[rev-vdW-DF2] cleavage of Si3H8* into SiH3SiH2SiH2* + H* on a NbSi2(10-12) slab terminated by Si and pre-covered by 7.8 CH3O per nm², slab area 1.53 × 10⁻¹⁴ cm² per cell (remark: this method missed its lab check on clean surfaces' barriers; the barrier may be too high, as the path starts above the reactants' lowest state; the surface itself rearranges; the layer rearranges into a higher form than its reference, and a lower one may exist; it binds differently on the clean surface): change in transition-state energy from the clean surface, with both energies relative to the gas = 3.02 eV
[optB88-vdW//rev-vdW-DF2] surface reaction HCOOH* → COOH* + H* over Ru(10-15) at a chd coverage of 1.2 per nm², 1.69 nm² cell, chd: 1,3-cyclohexadiene (remark: the same calculation in rev-vdW-DF2 missed its lab check on clean surfaces' barriers; the clean surface was searched harder than the layer; the saddle is mainly another motion than the bond's breaking; the clean surface's cell may differ in width; the clean surface's value is doubtful): change in transition-state energy from the clean surface, with both energies relative to the gas = 0.13 eV
[rev-vdW-DF2] reaction Ru(dmbd)(CO)3* → Ru(CO)3* + dmbd* on Al-terminated RuAl(100) precovered with 14.9 Al per nm², 1.61 nm² cell, dmbd: 2,3-dimethylbutadiene (remark: this method missed its lab check on clean surfaces' barriers; the barrier may be far too high, as the path may not begin at the reactant's lowest pose; the layer is metastable; only an estimate, as no saddle converged; the clean surface's value is doubtful; further bonds break past the saddle; it binds differently on the clean surface): change in transition-state energy from the clean surface, with both energies relative to the gas = 0.13 eV
[rev-vdW-DF2] reaction MoH2Cp2* + O* → MoH2(cyclo[CCHCHCHCH])(Cp)* + OH* on Mo(321) precovered with 10.8 O per nm², slab area 1.67 × 10⁻¹⁴ cm² per cell (remark: this method missed its lab check on clean surfaces' barriers; the barrier may be far too high, as the path may not begin at the reactant's lowest pose; the clean surface's cell may differ in width; it binds differently on the clean surface): change in transition-state energy from the clean surface, with both energies relative to the gas = 3.54 eV
[optB88-vdW//rev-vdW-DF2] the reaction HCOOH* → HCO* + OH* on Ir(111) precovered with 2.5 Me-amd per nm², 1.61 nm² cell, Me-amd: N,N'-dimethylacetamidinate (remark: the same calculation in rev-vdW-DF2 missed its lab check on clean surfaces' barriers; it binds differently on the clean surface; the clean surface's cell may differ in width): change in transition-state energy from the clean surface, with both energies relative to the gas = -0.13 eV
[RPBE//rev-vdW-DF2] dissociation of adsorbed AlH(CH3)2 into adsorbed Al(CH3)2 and H on CH3-precovered Al/Ir-terminated IrAl(110) (7.8 CH3/nm²), slab area 1.02 × 10⁻¹⁴ cm² per cell (remark: the surface itself rearranges; the layer rearranges into a higher form than its reference, and a lower one may exist; the clean surface was searched harder than the layer; it binds differently on the clean surface; the clean surface's value is doubtful): change in transition-state energy from the clean surface, with both energies relative to the gas = 3.76 eV
[r2SCAN+rVV10//rev-vdW-DF2] SiHCl3(ads) → SiHCl2(ads) + Cl(ads) on WSi2(112) (tetragonal, Si termination, F precoverage 14.5 nm⁻²), slab area 1.24 × 10⁻¹⁴ cm² per cell (remark: the same calculation in rev-vdW-DF2 missed its lab check on clean surfaces' barriers; the layer has a lower arrangement that the search missed; the surface itself rearranges; counts from the reactant's rearranged layer; the top may be too high, as its layer is in a higher form than the reactant's; may include a further rebuilding of the surface; only an estimate, as no saddle converged; it binds differently on the clean surface): change in transition-state energy from the clean surface, with both energies relative to the gas = 2.01 eV
[RPBE//rev-vdW-DF2] reaction Al(CH3CH(CH2)CH3)3* → Al(CH3CH(CH2)CH3)2* + CH3CH(CH2)CH3* on Al/Ni-terminated NiAl(110) precovered with 2.4 Me-amd per nm², 1.64 nm² cell, Me-amd: N,N'-dimethylacetamidinate (remark: the layer rearranges into a higher form than its reference, and a lower one may exist; it binds differently on the clean surface): change in transition-state energy from the clean surface, with both energies relative to the gas = 3.58 eV
[r2SCAN+rVV10//rev-vdW-DF2] H loss from Si2H6* to give SiH3SiH2* and H* on the Si-terminated (10-12) facet of TaSi2 already carrying 11.8 Si adatoms per nm², slab area 1.53 × 10⁻¹⁴ cm² per cell (remark: the same calculation in rev-vdW-DF2 missed its lab check on clean surfaces' barriers; it binds differently on the clean surface; the clean surface's value is doubtful): change in transition-state energy from the clean surface, with both energies relative to the gas = 1.54 eV
[optB88-vdW//rev-vdW-DF2] Cl loss from Al(CH3)2Cl* to give Al(CH3)2* and Cl* on the Al-terminated (110) facet of Al3Ti already carrying 17.1 Al adatoms per nm², slab area 1.4 × 10⁻¹⁴ cm² per cell (remark: the same calculation in rev-vdW-DF2 missed its lab check on clean surfaces' barriers; the clean surface's value is doubtful): change in transition-state energy from the clean surface, with both energies relative to the gas = 0.44 eV
[optB88-vdW//rev-vdW-DF2] reaction Cu(hfac)(cod)* → Cu(hfac)* + cod* on Al-terminated θ-CuAl2(001) precovered with 3.8 CH3 per nm², 1.83 nm² cell, cod: 1,5-cyclooctadiene, hfac: hexafluoroacetylacetonate (remark: the same calculation in rev-vdW-DF2 missed its lab check on clean surfaces' barriers; the saddle has no imaginary mode on a rigid slab; the surface itself rearranges; the search may have missed a lower arrangement of the layer; the clean surface's value is doubtful; further bonds break past the saddle): change in transition-state energy from the clean surface, with both energies relative to the gas = -0.24 eV
[rev-vdW-DF2] reaction Rh(acac)(cod)* → Rh(cyclo[CCH2CH2CHCHCH2CH2CH])(acac)* + H* on Rh(211) precovered with 4.5 Si per nm², 1.78 nm² cell, acac: acetylacetonate, cod: 1,5-cyclooctadiene (remark: this method missed its lab check on clean surfaces' barriers; the clean surface was searched harder than the layer; it binds differently on the clean surface): change in transition-state energy from the clean surface, with both energies relative to the gas = 0.61 eV
[optB88-vdW//rev-vdW-DF2] reaction Ni(tmeda)Cl2* → Ni(CH3N(CH2)CH2CH2N(CH3)CH3)Cl2* + H* on Ni/Si-terminated NiSi(111) precovered with 3.9 I per nm², 1.54 nm² cell, tmeda: tetramethylethylenediamine (remark: the same calculation in rev-vdW-DF2 missed its lab check on clean surfaces' barriers; the barrier may be too high, as the path starts above the reactants' lowest state; the barrier may be too low, as DFT didn't follow the whole path; it binds differently on the clean surface): change in transition-state energy from the clean surface, with both energies relative to the gas = 0.76 eV
[RPBE//rev-vdW-DF2] the reaction MoBr4* → MoBr3* + Br* on Si-terminated Mo3Si(110) precovered with 3.7 N(CH3)2 per nm², 1.35 nm² cell (remark: the layer rearranges into a higher form than its reference, and a lower one may exist; the search may have missed a lower arrangement of the layer): change in transition-state energy from the clean surface, with both energies relative to the gas = 2.56 eV
[RPBE//rev-vdW-DF2] the reaction AlH(CH3)2* → Al(CH3)2* + H* on Al-terminated Al3Ta(110) precovered with 5.7 I per nm², 1.4 nm² cell (remark: it binds differently on the clean surface): change in transition-state energy from the clean surface, with both energies relative to the gas = 0.62 eV
[RPBE//rev-vdW-DF2] bond scission Si3H8* → SiH3SiHSiH3* + H* on Ru/Si-terminated CsCl-structure RuSi(110) bearing 2.1 coadsorbed trimethylenemethane per nm², 0.97 nm² cell, tmm: trimethylenemethane (remark: the barrier may be far too high, as the path may not begin at the reactant's lowest pose; the clean surface was searched harder than the layer): change in transition-state energy from the clean surface, with both energies relative to the gas = 1.03 eV